HSE06 run on diamond cubic Si in Fd-3m, S on Si's site next to interstitial Ni, in its lowest form at each charge finished: ΔE^f (q = 0, hydrostatic, ΔV/V_0 = -1.5%) = 25 meV, ΔE^f (q = 0, hydrostatic, ΔV/V_0 = +1.5%) = -29 meV, change in defect formation energy at -2% biaxial strain in the (001) plane, most favorable orientation, charge state 0 = -102 meV, change in defect formation energy at +2% biaxial strain in the (001) plane, most favorable orientation, charge state 0 = -269 meV, formation enthalpy change of the defect in charge state 0 with uniaxial loading along [110] to -1% strain, preferred orientation = -40 meV, formation enthalpy change of the defect in charge state 0 with uniaxial loading along [110] to +1% strain, preferred orientation = -157 meV
RPBE//rev-vdW-DF2 run on reaction Ru(C6H6)(chd)* → Ru(cyclo[CH2CHCHCHCHCH])(C6H6)* + H* on Al/Ru-terminated RuAl(110), chd: 1,3-cyclohexadiene (remark: the barrier may be too low, as DFT didn't follow the whole path) finished: E_TS relative to the gas-phase reactant = 0.93 eV
r2SCAN run on alpha-AlF3 in R-3c, Sc on Al's site (remark: this charge state isn't settled) finished: nearest-neighbour Sc–F distance, charge state +1 = 1.89 Å, scandium displacement from the lattice site in the +1 charge state = 0.29 Å
r2SCAN on HSE06 geometries run on zinc-blende GaAs in F-43m, As on Ga's site next to Ga on As's site, charge -1, spin 1/2, about C3v symmetry, nucleus: As with 4 Ga at 2.45 to 2.46 Å, 3.93 Å from the atom with the most spin, mean of 6 alike (remark: this charge is never the stable one; rough, as it's sensitive to the k-mesh) finished: ⁷⁵As nuclear quadrupole coupling constant = 5.92 MHz
harmonic transition-state theory on r2SCAN+rVV10//rev-vdW-DF2 run on *MoOCl₃ → *MoOCl₂ + *Cl on CO*-precovered Mo(110), 10.7 CO* nm⁻², lateral cell area: 1.12 nm² (remark: the same calculation in rev-vdW-DF2 missed its lab check on clean surfaces' barriers; the saddle has no imaginary mode on a rigid slab; may be too fast, as any rise to the separated fragments isn't counted) finished: decadic logarithm of the reactive sticking coefficient at 300 °C in the absence of blocking by the layer = 0.0
HSE06 run on β-silicon nitride, point defect Tc_Si, total spin moment of 1 μB in the -2 charge state and 0 μB in the -3 charge state, with a metastable structure in the -3 charge state (remark: one charge is never the lowest (negative U); a lower electronic state was found; such energies were too low in their lab check) finished: vertical electron photoionization energy of the defect in charge state -3 = 1.06 eV, vertical emission energy for radiative hole capture at charge state -3 = 4.71 eV
harmonic transition-state theory on r2SCAN+rVV10//rev-vdW-DF2 run on RhCl(CO)₂* → RhCl(CO)* + CO* on CH₃-precovered (5.9 nm⁻²) Al/Rh-terminated RhAl(110), lateral cell area: 1.01 nm² (remark: the same calculation in rev-vdW-DF2 missed its lab check on clean surfaces' barriers; it may split as it lands; may be too fast, as any rise to the separated fragments isn't counted) finished: log10 of the forward rate constant in s⁻¹ at 200 °C = 11.5, log10 of the forward rate constant in s⁻¹ at 300 °C = 11.7, log10 of the forward rate constant in s⁻¹ at 400 °C = 11.8
optB88-vdW//rev-vdW-DF2 run on decomposition of SiH₂I₂* to SiHI₂* + H* on Ru/Si-terminated RuSi(110) in the CsCl structure type, preloaded with 14.4 Si/nm², lateral cell area: 0.97 nm² (remark: the same calculation in rev-vdW-DF2 missed its lab check on clean surfaces' barriers; the surface itself rearranges) finished: transition-state energy relative to the adsorbed reactant = 0.55 eV, E_a,rev (from separately adsorbed products) = 1.28 eV, E_TS relative to the gas-phase reactant = -0.11 eV
r2SCAN run on non-crystalline In-Ga oxide of metal composition In:Ga = 2:1, In atom (bonded to 5 O; 3.93 Å from the defect) at an O vacancy holding one H (charge -1; as H on metal; the missing O was bonded to 2 In and 1 Ga; nearest metals Ga at 1.8 Å, In at 2.0 Å, In at 2.4 Å, In at 3.4 Å and In at 3.5 Å) (remark: not checked against measurements; a learned potential made the glass; it may ionize in a larger cell; metals trap two of the electrons, and in HSE06 such forms are almost never as stable as charge +1; includes a lasting rearrangement of the glass; without the cell's charged background, about 0.2 eV higher per unit of positive charge; with the core hole its sign may differ) finished: In 1s XPS binding energy shift (initial-state approximation) referenced to the mean of all In sites in the defect-free film = -0.10 eV, initial-state chemical shift of the In 1s XPS binding energy from the same atom's defect-free value = 0.21 eV
r2SCAN-D4/SMD//B3LYP-D4 run on F⁻ attack with NH₄⁺ on the Ge-Ge bond of Ge(GeH₃)₃-GeH₃ in aqueous solution (germanium cluster model), 3 additional explicit water molecules, 1 M preassociated etchant, direct pathway without adduct formation (remark: this method missed its lab check) finished: ΔG(separated reactants → reactant complex) at 25 °C = 28.1 kJ/mol, G_rel of the intermediate after bond scission and attachment of a new group to the center (25 °C, reference: separated reactants) = 145.2 kJ/mol, ΔG of TS2 vs. separated reactants (H transfer, 25 °C) = 164.7 kJ/mol, relative free energy of the product complex (PC) at 25 °C, with the sum of the isolated reactants set to zero = 80.0 kJ/mol
harmonic transition-state theory on rev-vdW-DF2 run on chd* → cyclo[CH₂CHCHCHCHCH]* + H* on Ru(0001) with 2.9 CH₂CHCH₂ nm⁻² preadsorbed, 1.02 nm² cell, chd: 1,3-cyclohexadiene (remark: this method missed its lab check on clean surfaces' barriers; any barrier to entering the layer is left out; may be too fast, as any rise to the separated fragments isn't counted) finished: decadic logarithm of the reactive sticking coefficient at 300 °C in the absence of blocking by the layer = 0.0
harmonic transition-state theory on optB88-vdW//rev-vdW-DF2 run on elementary step cyclo[CCH(O)CH₂CH₂CHCHCH₂CH₂]* + O* -> cyclo[CCH(O)CH₂CH₂CCHCH₂CH₂]* + OH* on the Ir(100) surface (remark: the same calculation in rev-vdW-DF2 missed its lab check on barriers) finished: base-10 logarithm of the per-site forward rate constant in s⁻¹ at 200 °C and unit coverages = -0.2, base-10 logarithm of the per-site forward rate constant in s⁻¹ at 300 °C and unit coverages = 2.2, base-10 logarithm of the per-site forward rate constant in s⁻¹ at 400 °C and unit coverages = 3.8, log₁₀(k_−1/s⁻¹), reverse step, per site with θ = 1 for each reacting adsorbate, T = 300 °C = -2.8